{"compound": "Cu2GaInSe4", "space_group": "I-4", "method": "GGA-PBEsol", "lattice constant a [Å]": 5.662, "lattice constant c [Å]": 11.36, "density [g/cm³]": 5.724, "mean distance to the nearest neighbour [Å]": 2.420, "shortest distance from Ga to its first shell of neighbours [Å]": 2.444, "longest distance from Ga to its first shell of neighbours [Å]": 2.444}
{"compound": "Mo4Se3Te5", "space_group": "Pm", "method": "GW (G0W0 from PBE)", "calculated smallest direct gap [eV]": 1.040}
{"compound": "Hf4RuN5", "space_group": "I4/mmm, #139", "method": "PET-MAD-S 1.6 (machine-learned potential)", "shear modulus (Hill average) [GPa]": 61.47, "Young's modulus (Hill average) [GPa]": 169.3, "elastic constant C11 [GPa]": 392.9, "elastic constant C12 [GPa]": 210.6, "elastic constant C13 [GPa]": 97.53, "elastic constant C33 [GPa]": 467.7}
{"compound": "Co2FeAl", "space_group": "Fm-3m, #225", "method": "GGA-PBE", "net magnetic moment [μB per atom]": 1.25, "measured": "saturation moment per atom = 1.32 μB (low temperature compared to Tc, SQUID magnetometry)"}
{"compound": "CsInMoS4", "space_group": "F-43m, #216", "method": "GGA-PBEsol", "lowest optical phonon at the zone centre (negative if imaginary) [cm⁻¹]": -74.54}
{"compound": "HfNb2WN4", "space_group": "Pmm2, #25", "system": "+1.5% biaxial strain in the (001) plane", "method": "PET-MAD-S 1.6 (machine-learned potential)", "volume [Å³ per atom]": 10.9}
{"compound": "Pb2SnTiO6", "space_group": "Amm2, #38", "method": "RPBE", "mean electron effective mass [electron masses]": 0.46}
{"compound": "Co5Pd", "space_group": "P-3m1, #164", "system": "-2.4% uniaxial strain along [1-100]", "method": "GGA-PBEsol", "lattice constant a [Å]": 2.490, "lattice constant c [Å]": 24.41, "density [g/cm³]": 9.988, "mean distance to the nearest neighbour [Å]": 2.432, "shortest distance from Pd to its first shell of neighbours [Å]": 2.490, "longest distance from Pd to its first shell of neighbours [Å]": 2.861}
{"compound": "Sc5In3N8", "space_group": "Pmm2", "system": "+1.6% uniaxial strain along [010]", "method": "GGA-PBE", "remark": "doubtful", "hole mass (harmonic mean over directions) [m_e]": 0.610}
{"compound": "zirconium silicate", "space_group": "P63mc, #186", "system": "+2% biaxial strain in the (0001) plane", "method": "GGA-PBEsol", "lattice constant a [Å]": 5.946, "lattice constant c [Å]": 9.250, "density [g/cm³]": 2.150, "mean distance to the nearest neighbour [Å]": 1.682, "shortest distance from Si to its first shell of neighbours [Å]": 1.631, "longest distance from Si to its first shell of neighbours [Å]": 1.634, "measured": "unstrained ZrSiO4 (zircon, I41/amd): density = 4.7 g/cm³ (298 K)"}
{"compound": "TaWTe4", "space_group": "P-6m2, #187", "system": "-3% biaxial strain in the (0001) plane", "method": "revPBE", "density of states within about 0.2 eV of the Fermi level [states/eV per atom]": 0.677}
{"compound": "rock-salt LaN", "space_group": "Fm-3m", "system": "+1.5% shear strain between [110] and [001]", "method": "LAK", "calculated band gap [eV]": 0.52}
{"compound": "Cu2GaAlO4", "space_group": "P-3m1, #164", "system": "+3% biaxial strain in the (0001) plane, other dimensions held", "method": "MACE-MPA-0 (machine-learned potential)", "lowest optical phonon at the zone centre (negative if imaginary) [cm⁻¹]": 57.86}
{"compound": "CaSrSn2O6", "space_group": "P4/mmm, #123", "system": "at 12 GPa", "method": "LDA", "remark": "doubtful", "lattice constant c [Å]": 7.846}
{"compound": "Li2Cr3NbO8", "space_group": "R-3m, #166", "method": "MACE-MPA-0 (machine-learned potential)", "remark": "not the ground state; without LO-TO splitting", "highest zone-center phonon frequency [cm⁻¹]": 622}
{"compound": "AlCu2InO4", "space_group": "P-3m1", "system": "on the lattice of ScCu2InO4", "method": "GGA-PBE", "shear modulus (Hill average) [GPa]": 33.04, "Young's modulus (Hill average) [GPa]": 88.20, "elastic constant C11 [GPa]": 105.5, "elastic constant C12 [GPa]": 61.02, "elastic constant C13 [GPa]": 60.96}
{"compound": "RuIr", "space_group": "P-6m2", "method": "rev-vdW-DF2", "density of states within about 0.2 eV of the Fermi level [states/eV per atom]": 0.906, "mean Fermi velocity [10⁵ m/s]": 5.441}
{"compound": "HfZrCN", "space_group": "P2/m", "system": "-1% uniaxial strain along [001]", "method": "GGA-PBEsol", "volume [Å³ per atom]": 12.0}
{"compound": "Ta6CN2", "space_group": "P312, #149", "system": "-0.8% biaxial strain in the (10-10) plane", "method": "r²SCAN", "volume [Å³ per atom]": 13.3}
{"compound": "Mn5FeGe2", "space_group": "Amm2, #38", "system": "+1.5% shear strain between [100] and [010]", "method": "LDA", "density of states within about 0.2 eV of the Fermi level [states/eV per atom]": 0.832, "spin polarisation near the Fermi level [%]": 23.30, "largest spin moment on one atom [μB]": 1.728, "energy relative to the unstrained cell [meV/atom]": 0.607, "shear stress [GPa]": 1.168}
{"compound": "PZT 50/50", "space_group": "P4mm, #99", "method": "LDA", "formation energy [eV per atom]": -2.82}
{"compound": "AlB3N4", "space_group": "Pmm2, #25", "system": "at 4.5 GPa", "method": "GFN1-xTB (tight binding)", "remark": "doubtful", "hole mass (harmonic mean over directions) [m_e]": 1.329}
{"compound": "simple cubic antimony", "method": "PET-OMAD-S (machine-learned potential)", "remark": "doubtful: it includes the strain energy of another functional's geometry", "energy relative to the R-3m structure [meV/atom]": 21.58}
{"compound": "In7P5As2", "space_group": "R3m, #160", "system": "-1.2% uniaxial strain along [0001]", "method": "GGA-PBEsol", "volume [Å³ per atom]": 26.0}